Computed values

Compound; Space group; Case; Theory; Remark; Result
GeSb2Te4(0001) covered by NiTiO3(0001); -; -; r²SCAN+rVV10 with HSE06 band edges; this method missed its lab check; conduction band discontinuity ΔEc (positive if higher in NiTiO3) 2.69 eV
Cs2CuBr7; I4/mmm, no. 139; -; r²SCAN+rVV10 shifted to the HSE06 gap; -; index of refraction n for 589 nm light 1.63
NiPt3O6; Cmmm; -; r²SCAN+U shifted to the HSE06 gap; -; "calculated absorption onset relative to the band gap 0.15 eV; absorption coefficient at 589 nm from direct transitions 5.4 per μm"
B-Ta2O5; -; Ir(Ta); r²SCAN with HSE06 band edges; -; emission linewidth at 300 K for hole capture by the -1 charge state 0.58 eV
Na2MnPa2Se6; C2/m, no. 12; -; HSE06; -; calculated Eg 2.0 eV
Ba2LaTaO6; C2/m, no. 12; Ba(La), in the growth that favours it most; r²SCAN with HSE06 band edges; -; ΔHf (EF = E_VBM + Eg/2) -0.36 eV
Cu2ZrSeS2; C2/m, no. 12; -; r²SCAN+SOC; The undoped crystal's own electrons and holes change the coefficient by 10 μV/K or more up to 10¹⁸ per cm³ at 600 K and up to 10¹⁹ at 900 K, and the second set's often at heavier doping and lower temperature too. Those values hang on the gap, and on giving electrons and holes the same relaxation time. r2SCAN usually makes a gap too narrow. HSE06 gives these bands a gap of 1.23 eV; relaxation-time-normalized conductivity at 300 K (undoped, third-highest principal value) 1.6e-06 ×10¹⁸ per Ω m s
trirutile ZnSb2O6; -; N(O), site 4f at 0.31 0.31 0; r²SCAN with HSE06 band edges; -; number of unpaired electrons in the +1 charge state 2
BaIn2O4; P21/c; In on Ba's site, site 4e at 0.25 0.74 0.31, in the growth that favours it most; r²SCAN with HSE06 band edges; further charges may be stable; E_form at the VBM (q = 0) 0.91 eV
Mn4CoIrSi2; P-4m2, no. 115; -; r2SCAN; -; "magnitude of the Ir quadrupole coupling constant 115 MHz; highest nuclear quadrupole resonance frequency of iridium 57.6 MHz"
CrPd3Au2; Cmmm, no. 65; 197Au Mössbauer resonance; r2SCAN; -; "QS(Au) -0.72 mm/s; electric field gradient Vzz at Au -6.70 ×10²¹ V/m²; Au-site field-gradient asymmetry parameter 0.22"
Ag2HgSiTe4; I-42m, no. 121; -; r²SCAN+rVV10; -; electric field gradient Vzz at Si -0.078 ×10²¹ V/m²
Mn2N; Cmcm; -; r2SCAN; -; "11 component of the elastic stiffness tensor in Voigt notation 281 GPa; 12 component of the elastic stiffness tensor in Voigt notation 56.8 GPa; 13 component of the elastic stiffness tensor in Voigt notation 28.8 GPa; 22 component of the elastic stiffness tensor in Voigt notation 262 GPa; 23 component of the elastic stiffness tensor in Voigt notation 16.7 GPa; 33 component of the elastic stiffness tensor in Voigt notation 306 GPa"
Rh2Se3; Pbcn, no. 60; electron carriers; r²SCAN+SOC; The undoped crystal's own electrons and holes change the coefficient by 10 μV/K or more up to 10²⁰ per cm³ at 300 K, up to 10²¹ at 600 K and up to 10²¹ at 900 K, and the second set's often at heavier doping and lower temperature too. Those values hang on the overlap, and on giving electrons and holes the same relaxation time. r2SCAN can close a real gap; absolute Seebeck coefficient S(T = 600 K) at doping level N = 1e+18 cm⁻³ -9 μV/K
CrPd2Pt; P4/mmm, no. 123; -; r²SCAN+SOC; -; "chromium orbital moment m_orb for S ∥ c 0.062 μB; mL(Cr) with spins along the a direction 0.037 μB"
YBiO3; R3c, no. 161; Pb(Bi), in the growth that favours it most; r²SCAN with HSE06 band edges; further charges may be stable; ΔHf (EF = E_VBM + Eg/2) -0.24 eV
Pb15TiO17; Pmm2; -; r²SCAN+rVV10; -; vib. free energy (298 K) -8 meV/atom
Y3Ni8Ir; R-3m; -; r2SCAN; -; "electric field gradient Vzz at Ir -25.6 ×10²¹ V/m²; Ir-site field-gradient asymmetry parameter 0.00; magnitude of the Ir quadrupole coupling constant 505 MHz; highest nuclear quadrupole resonance frequency of iridium 252 MHz"
CrNi2Rh; P4/mmm, no. 123; -; r²SCAN+SOC; -; "chromium orbital moment m_orb for S ∥ c 0.005 μB; rhodium orbital moment m_orb for S ∥ c 0.049 μB; mL(Cr) with spins along the a direction -0.002 μB; mL(Rh) with spins along the a direction 0.049 μB"
Li2MnCl5; Cm, no. 8; -; r²SCAN+SOC; -; "Mn orbital magnetic moment (spin quantization axis along [0.07 0 1]) -0.006 μB; Mn orbital magnetic moment (spin quantization axis along [1 0 0.87]) 0.006 μB"
Tl2AuInBr6; P1, no. 1; 197Au Mössbauer resonance; r²SCAN+rVV10; -; "QS(Au) -3.57 mm/s; electric field gradient Vzz at Au -33.3 ×10²¹ V/m²; Au-site field-gradient asymmetry parameter 0.28"
Zr2AuAl2; P4/mbm; -; r2SCAN; -; "magnitude of the Au quadrupole coupling constant 46.0 MHz; highest nuclear quadrupole resonance frequency of gold 23.0 MHz"
BaLaCuSeS2; Cmcm, no. 63; hole transport; HSE06+SOC; -; maximum PF/τ at 300 K with a Seebeck coefficient of at least 100 μV/K in magnitude 7.3 ×10¹⁰ W/(m K² s)
FeNiSi2; Cm, no. 8; -; r²SCAN+SOC; -; "Fe orbital magnetic moment (spin quantization axis along b) 0.012 μB; Fe orbital magnetic moment (spin quantization axis along [0.71 0 1]) 0.009 μB; Ni orbital magnetic moment (spin quantization axis along [0.71 0 1]) 0.002 μB"